Computed values

## monoclinic HfO2 in P21/c, La on Hf's site, in its lowest form at each charge
r²SCAN results
remark: not checked against measurements
relaxation volume (charge 0): 13.4 Å³

## 3C-SiC in F-43m, interstitial Ag, in the lowest form on its migration path
HSE06 results
remark: a rival form or path lies close; not checked against measurements
relaxation volume (charge +1, Fermi level at the valence band top): 19.4 Å³
relaxation volume (charge +1, Fermi level at the conduction band bottom): 19.0 Å³

## BN in F-43m, oxygen dopant on a nitrogen site, energetically preferred configuration in each charge state
r²SCAN results
remark: not checked against measurements
relaxation volume (charge +1, Fermi level at the valence band top): 0.5 Å³
relaxation volume (charge +1, Fermi level at the conduction band bottom): 1.0 Å³
slope of the formation energy with tensile biaxial strain in the (001) plane (charge +1, Fermi level at the valence band top): -19 meV/%
slope of the formation energy with tensile strain under uniaxial stress along [110] (charge +1, Fermi level at the valence band top): -10 meV/%

## C in Fd-3m, Na on C's site, in its lowest form at each charge
DD-r2SCAN results
remark: the spin is unsure
relaxation volume (charge -1, Fermi level at the valence band top): 10.5 Å³
relaxation volume (charge -1, Fermi level at the conduction band bottom): 9.7 Å³
slope of the formation energy with tensile biaxial strain in the (001) plane (charge -1, Fermi level at the valence band top, minimum over orientations): -584 meV/%
slope of the formation energy with tensile biaxial strain in the (001) plane (charge -1, Fermi level at the valence band top, maximum over orientations): -533 meV/%
slope of the formation energy with tensile strain under uniaxial stress along [110] (charge -1, Fermi level at the valence band top, minimum over orientations): -300 meV/%
slope of the formation energy with tensile strain under uniaxial stress along [110] (charge -1, Fermi level at the valence band top, maximum over orientations): -264 meV/%